Computed values

[r2SCAN] alpha-quartz SiO2 (space group P3221), Mg on Si's site next to N on O's site, charge +1, C1 symmetry, atom: the defect's N, with 1 O and 1 Si as neighbours: on-site force constant (stiffest axis, with all other atoms held) = 63.2 eV/Å², on-site force constant (middle axis, with all other atoms held) = 6.93 eV/Å², on-site force constant (softest axis, with all other atoms held) = 2.00 eV/Å²